Simulation summary

low-density amorphous structure of InGaZnO4 at 5.53 grams per cubic centimetre, O atom (bonded to 1 In, 1 Ga and 1 Zn; to 2 In, 1 Ga and 1 Zn without the defect; 2.18 Å from the defect) at an O vacancy holding one H (charge -1; as H on metal; the missing O was bonded to 2 In and 1 Ga; nearest metals In at 1.9 Å, Ga at 1.9 Å, In at 2.1 Å, Zn at 3.9 Å and Zn at 3.9 Å) by DFT-r2SCAN (remark: not checked against measurements; a learned potential made the glass; metals trap two of the electrons, and in HSE06 such forms are almost never as stable as charge +1; without the cell's charged background, about 0.2 eV higher per unit of positive charge; with the core hole its sign may differ) => initial-state chemical shift of the O 1s binding energy from its mean in the defect-free film 0.09 eV, initial-state contribution to the O 1s binding energy shift, referenced to the same atom with no defect present 0.12 eV